Calculated properties

formula  case  method  remark  result
CCHCHCCHC on Rh(111)  -  rev-vdW-DF2  this method missed its lab check  formation energy referenced to gas-phase CH$_{4}$ and H$_{2}$ 6.13 eV
reaction Ti(CH3)2Cp2(g) + 3 [Al(CH3)2Cl]2(g) + 13/2 H2(g) → Al3Ti(s) + 3 Al(CH3)Cl2(g) + 2 CpH(g) + 11 CH4(g)  -  ωB97M(2) with measured sublimation enthalpies and rev-vdW-DF2's formation energy of the solid  the same calculation in ωB97M-V missed its lab check  ΔH_298K for the reaction -1.69 eV
Pca2₁ Hf$_{0.5}$Zr$_{0.5}$O$_{2}$ with 6.25% Ti on the cation sites  (111) film, 0% biaxial strain, Hf$_{15}$Zr$_{15}$Ti$_{2}$O$_{64}$ SQS cell, single domain, axis 1 = long axis, axis 3 ∥ P (fluorite reference)  LDA  not checked against measurements  elastic stiffness coefficient c44 (Voigt notation) 89 GPa; elastic stiffness coefficient c55 (Voigt notation) 93 GPa; elastic stiffness coefficient c66 (Voigt notation) 135 GPa
pair of neutral Tc and Sn atoms in vacuum  lowest electronic state found, head-on collision, vs. center-of-mass energy  scalar-relativistic ωB97M-V  not checked against measurements  minimum internuclear distance at a collision energy of 1000 eV 0.704 angstrom; minimum internuclear distance at a collision energy of 3000 eV 0.505 angstrom
In-substituted wurtzite AlN (33.3% cation-site substitution)  (0001) film, equibiaxial strain +1%, one SQS realization, cell contents Al$_{32}$In$_{16}$N$_{48}$  r2SCAN  not checked against measurements  a-axis lattice parameter 3.280 angstrom; lattice constant c 5.202 angstrom
CH$_{4}$* → CH$_{3}$* + H* on Ru(0001) precovered with 5.9 I/nm²  in-plane cell area 1.02 nm²  r²SCAN+rVV10//rev-vdW-DF2  not checked against measurements  surface reaction energy ΔE, each adsorbate in its own cell 0.18 eV
wurtzite Al0.67Sc0.33N with La on 16.7% of the cation sites  (0001) film at +3% biaxial strain, one quasi-random Al24Sc16La8N48 cell  PBEsol  not checked against measurements  longitudinal acoustic velocity along c (open circuit) 6.89 km/s
amorphous InGaZnO_x (In/Ga/Zn molar ratio 2/1/1)  In atom (bonded to 5 O; 3.84 Å from the defect) at an O vacancy holding one H (charge +1; as H on metal; the missing O was bonded to 2 In and 1 Ga; nearest metals In at 2.1 Å, In at 2.4 Å, Zn at 2.6 Å, Ga at 2.7 Å and Zn at 3.1 Å)  HSE06 on r²SCAN geometries  such values missed their lab check, which had only other elements; a learned potential made the glass  nuclear quadrupole interaction constant C_Q(¹¹⁵In) -297 MHz